{"compound": "Si(100)-(2×1):H with one H per dimer atom", "system": "reaction RuCpEt(CO)2 → Ru(C5H5)(CO)2* + Et* (opening one of the surface's Si-Si bonds; RuCpEt(CO)2 = dicarbonyl(cyclopentadienyl)(ethyl)ruthenium), lateral cell area: 1.18 nm²", "method": "HSE06-D3(BJ)//r2SCAN+rVV10", "remark": "r2SCAN+rVV10 missed its lab check on barriers", "activation barrier from the adsorbed state [eV]": 2.22, "ΔE‡ relative to the separated reactants [eV]": 1.59}
{"compound": "IGZO (InGaZnO₄)", "space_group": "P2/m, no. 10", "system": "substitutional nitrogen on the oxygen site, cation-ordered structure, O site coordinated by 3 In + 1 Zn (mean distance 2.12 Å), total magnetic moment 0 μB for q = +5 and 1 μB for q = +4", "method": "DD-r2SCAN", "remark": "it has rearranged away from the named sites; an unsure charge correction; such barriers missed their lab check, and real ones can be far lower", "Marcus barrier for conduction-band electron capture by the +5 charge state [eV]": 0.54, "classical hole capture barrier at charge +4 from the configuration coordinate diagram [eV]": 0.16, "Marcus barrier for hole capture in charge state +4 [eV]": 0.16}
{"compound": "gas-phase silyl-transfer TS leading from the reactants MoOCl₄ and Si₂Cl₆ to the products MoO(SiCl₃)Cl₃ and SiCl₄", "system": "singlet-state reaction", "method": "ωB97X-D3(BJ)", "imaginary frequency magnitude [1/cm]": 179, "Mo–Cl bond length (additional bond between the reactants) [Å]": 2.76, "Mayer bond order of the additional Mo–Cl bond between the two reactants": 0.43, "Hirshfeld charge of the first reactant fragment [e]": 0.28}
{"compound": "gas-phase reaction GeEt → Ge + Et", "method": "a collision-limit estimate on ωB97M-V//PBE0-D3(BJ)", "remark": "not checked against measurements", "log10 of the upper limit to the high-pressure-limit rate constant (s⁻¹) at 200 °C": -8.9, "log10 of the upper limit to the high-pressure-limit rate constant (s⁻¹) at 300 °C": -4.5, "log10 of the upper limit to the high-pressure-limit rate constant (s⁻¹) at 400 °C": -1.4}
{"compound": "gas-phase dissociative electron attachment e⁻ + Ru(CO)2(CNMe) → Ru(CO)(CNMe)⁻ + CO", "system": "CNMe: methyl isocyanide", "method": "r2SCAN-D4//ωB97X-D3(BJ)", "remark": "not checked against measurements", "thermochemical threshold at 0 K [eV]": 0.89}
{"compound": "bare MgO(100)", "system": "surface Mg atom (bonded to 5 O, and to N of the adsorbate; 0.2 Å above the adsorbate-free surface's top heavy atom; one of 3 alike) beside intact adsorbed Ti(NMe2)4, coverage 0.71 per nm²", "method": "r2SCAN on r2SCAN+rVV10 geometries", "ground-state Bader charge of Mg [e]": 1.68, "Bader charge on core-ionised Mg, counting the hole's positive charge [e]": 2.25}
{"compound": "a-SiO₂ (4.1 OH/nm²)", "system": "reaction O-H* + AlEt3 → O-AlEt2* + C2H6 (AlEt3 = triethylaluminium), lateral cell area: 1.45 nm²", "method": "optB88-vdW//r2SCAN+rVV10", "remark": "r2SCAN+rVV10 missed its lab check on barriers; one patch of a glass that a learned potential made; the slab has a lower form", "activation barrier from the adsorbed state [eV]": 0.12, "ΔE‡ relative to the separated reactants [eV]": -1.11}
{"compound": "acetic acid adsorbed on hydroxylated monoclinic ZrO2(-111), with 4.5 bridging OH per nm²", "system": "coverage 0.75 per nm², reacted: split into C2H3O2 (on Zr) and H (on O), 1 O-H bond opened", "method": "HSE06-D3//r2SCAN+rVV10", "remark": "not checked against measurements; other products may be lower", "reactive chemisorption energy, gas-phase reference (negative = exothermic) [eV]": -1.82}
{"compound": "polar orthorhombic (Pca21) ZrO2 with Sr on 6.25% of the cation sites and compensating vacancies on 3.12% of the O sites", "system": "stress-free, one quasi-random Zr30Sr2O62 cell, single domain, axis 1 the long one and 3 along the polarization as counted from fluorite", "method": "DFT (LDA)", "remark": "not checked against measurements", "C11 [GPa]": 358, "C22 [GPa]": 343, "C33 [GPa]": 344, "C23 [GPa]": 119, "C13 [GPa]": 125, "C12 [GPa]": 151}
{"compound": "SiF₃ adsorbed on the W(110) surface", "method": "optB88-vdW//rev-vdW-DF2", "remark": "the same calculation in rev-vdW-DF2 missed its lab check", "energy of formation from HF(g), SiH₄(g) and H₂(g) [eV]": -5.19}
{"compound": "electron-impact fragmentation of CaH₂ gas into the cation CaH⁺ and the atomic anion H⁻", "method": "PBE0-D3(BJ)//ωB97X-D3(BJ)", "remark": "not checked against measurements", "thermochemical threshold at 0 K [eV]": 7.46}
{"compound": "surface reaction CH₃C(CH)CHC(C)CH₂* + O* ⟶ CH₃C(C)CHC(C)CH₂* + OH* on the Ru(10-15) slab", "method": "r2SCAN+rVV10//rev-vdW-DF2", "remark": "not checked against measurements", "reaction energy with each species adsorbed separately [eV]": -0.64}
{"compound": "trinickel aluminide (Ni₃Al)", "space_group": "Pm-3m, no. 221", "system": "Cl at a vacancy trap on the Al sublattice, Cl coordinated by 12 Ni, vacancy formation energy included, Cl from HCl releasing H₂, removed Al referenced to elemental Al", "method": "r2SCAN+rVV10 on rescaled r2SCAN geometries", "remark": "not checked against measurements; run without spin, though r2SCAN would give the crystal moments", "energy of solution ΔE_sol (ZPE not included) [eV]": 4.98, "ZPE-corrected solution energy (ZPE from r2SCAN) [eV]": 4.96}
{"compound": "TiO₂ in the anatase structure", "system": "(001) film strained 50% of the way to the lattice of SrRuO3, space group I41/amd, the ideal anatase cell's axes a ≤ b", "method": "DFT (LDA)", "remark": "the same calculation in r2SCAN+rVV10 missed its lab check; r2SCAN+rVV10 missed a lab check of how strain shifts anatase's soft mode", "frequency of the soft mode polarized along a [1/cm]": 205, "b-axis soft-mode frequency [1/cm]": 205, "ω_soft (E ∥ c) [1/cm]": 360, "fractional soft-mode contribution to ε_ion along a": 0.89, "relative weight of the soft mode in the phonon part of the permittivity (E ∥ b)": 0.89, "fractional soft-mode contribution to ε_ion along c": 1}
{"compound": "hcp Ru(0001) / P63/mmc Al3Ir(11-20) junction", "system": "from bottom to top, interface supercell of 17:2 surface cells, strain no more than 2.5%, close-packed rows 9° off those of the crystal before", "method": "DFT-r2SCAN", "remark": "an idealized interface", "Bader charge per area on the lower Ru (positive = electron loss) [e/nm²]": -7.9, "net Bader charge per area of the upper Al₃Ir [e/nm²]": 7.9}
{"compound": "bare Cu(111) surface", "system": "surface Cu atom (bonded to 9 Cu, and to N of the adsorbate; 0.3 Å above the adsorbate-free surface's top heavy atom; one of 3 alike) beside intact adsorbed HfCp(NMe2)3, adsorbed at a surface density of 0.67 × 10¹⁴ per cm²", "method": "r2SCAN ΔSCF on r2SCAN+rVV10 geometries", "remark": "its lab check passed, but had no case like this", "Cu 2p3/2 XPS peak position on a Fermi-referenced binding-energy scale calibrated with one measured line [eV]": 932.58, "Cu 2p3/2 binding energy shift relative to the substrate peak [eV]": -0.22, "initial-state contribution to the substrate-referenced copper 2p3/2 binding-energy shift [eV]": -0.19, "final-state contribution to the Cu 2p3/2 core-level shift relative to the substrate peak [eV]": -0.03}
{"compound": "polar orthorhombic (Pca21) ZrO2 with Gd on 6.25% of the cation sites and compensating vacancies on 1.56% of the O sites", "system": "(001) film at +1% biaxial strain, one quasi-random Zr30Gd2O63 cell, single domain, axis 1 the long one and 3 along the polarization as counted from fluorite", "method": "r2SCAN+rVV10", "remark": "not checked against measurements", "C44 [GPa]": 75, "C55 [GPa]": 71, "C66 [GPa]": 101}
{"compound": "antipolar orthorhombic (Pbca) Hf0.25Zr0.75O2 with Ce on 6.25% of the cation sites", "system": "stress-free, one quasi-random Zr23Hf7Ce2O64 cell", "method": "r2SCAN+rVV10", "cell volume normalised by the number of cation sites [Å^3]": 33.94}
{"compound": "beta-silicon nitride", "system": "substitutional oxygen on the nitrogen site paired with substitutional boron on the silicon site, most stable configuration of each charge state", "method": "DFT-r2SCAN", "remark": "the pair may not be bound; its two charges lie on unlike sites or axes; not checked against measurements", "charge-state transition level (2-/0) referenced to the VBM [eV]": 4.48, "pressure coefficient of ε(0/-2) − E_V [meV/GPa]": 0, "linear pressure coefficient of E_CBM − ε(0/-2) [meV/GPa]": 15}
{"compound": "oxygen–copper neutral-atom pair in isolation", "system": "lowest electronic state found, head-on collision, vs. center-of-mass energy", "method": "scalar-relativistic Hartree-Fock", "remark": "not checked against measurements", "r_min at 1 eV [Å]": 1.476, "r_min at 3 eV [Å]": 1.380, "r_min at 10 eV [Å]": 1.197, "r_min at 30 eV [Å]": 0.992, "r_min at 100 eV [Å]": 0.755, "r_min at 300 eV [Å]": 0.559}
{"compound": "a free-standing (111) film of 5 cation layers cut from polar orthorhombic (Pca21) Hf0.5Zr0.5O2", "system": "polar axis c, Hf and Zr in alternate planes, with 2 H2O taken up on each face per 45 Å² cell", "method": "r2SCAN on r2SCAN+rVV10 geometries", "remark": "not checked against measurements; sensitive to the arrangement of H", "vacuum-level shift on going from the negatively to the positively polarised face [eV]": -1.44}
{"compound": "amorphous 2:1:1 indium-gallium-zinc oxide", "system": "O atom (bonded to 1 In, 1 Ga and 1 Zn; 3.61 Å from the defect) at an O vacancy holding one H (charge +1; as H on metal; the missing O was bonded to 2 In and 2 Zn; nearest metals Zn at 1.8 Å, Zn at 2.0 Å, In at 2.3 Å, In at 2.6 Å and Ga at 3.4 Å)", "method": "HSE06 on r2SCAN geometries", "remark": "such values missed their lab check; a learned potential made the glass", "¹⁷O quadrupolar coupling constant C_Q [MHz]": 5.53}
{"compound": "borosilicate glass with 4 B per 15 Si and one extra Co atom", "system": "q = +1 e, Fermi level in mid-gap, arithmetic mean over the global-minimum sites of the cells", "method": "r2SCAN+rVV10 on r2SCAN geometries", "remark": "not checked against measurements; the glass is a bond-switching model", "dissolution energy relative to bulk Co [eV]": 2.60, "solution energy relative to an isolated Co atom [eV]": -2.29}
{"compound": "W2N (fcc metal with ordered N in half of its octahedral holes)(001) / fcc Cu(111) junction", "system": "from bottom to top, interface supercell of 3:10 surface cells, strain no more than 1.1%, close-packed rows 14° off those of the crystal before", "method": "PBEsol + Landauer transport", "remark": "the same calculation in r2SCAN missed its lab check on sharp joins of pure metals; an idealized interface; may not be converged", "resistance-area product [fΩ m²]": 2.78, "average reflection probability for electrons incident from the lower W₂N [%]": 66.2, "electron reflection coefficient R (mean), top Cu side incidence [%]": 77.0, "area-normalized Landauer conductance [×10¹⁵ S/m²]": 0.2574}